* ordered InAs0.5Sb0.5 in #8: DFT (PBE) D(E) averaged from about 0.2 eV below to about 0.2 eV above EF 0.406 states/eV per atom
* LaYAl2O6 in Imm2: DFT (PBE) theoretical direct band gap 4.195 eV
* LiNi in Pm-3m: DFT (PBE) Fermi-surface average of vF 3.767 10⁵ m/s
* ZrSn3S4Se4 in #156: PBE+D3(BJ) a-axis lattice constant 3.736 Å, lattice constant c 23.63 Å, mass density 5.183 g/cm³, mean nearest-neighbour (NN) spacing 2.637 Å
* WS2 in #194, -0.75% uniaxial strain parallel to [1-100]: PBE+D3(BJ) (remark: doubtful) electron effective mass m* 0.49 m0
* KBiZrTiO6 in Cm: PBE0 theoretical direct band gap 5.295 eV
* HfTi3O8 in Imm2: SevenNet-l3i5 (machine-learned potential) volume per atom 11.2 A^3/atom
* CaSbBr in #69: PET-MAD-S 1.6 (machine-learned potential) volume per atom 29.1 A^3/atom
* TiHf2NbSi4 in #47: DFT (PBEsol) mass density 7.951 g/cm³, mean nearest-neighbour (NN) spacing 2.619 Å, a-axis lattice constant 3.712 Å, b lattice parameter 4.550 Å, lattice constant c 7.544 Å, average distance from the Nb site to its 12 nearest neighbors 2.812 Å
* HfRu3AlN3 in P-6m2: rVV10 formation energy per atom -0.21 eV atom⁻¹
* Sc2InAl2N5 in #139: DFT (PBEsol) (remark: without LO-TO splitting) highest optical phonon frequency at Γ 783 1/cm
* ordered GaP0.5As0.5 in #156: DFT (PBE) (remark: without LO-TO splitting) highest optical phonon frequency at Γ 344 1/cm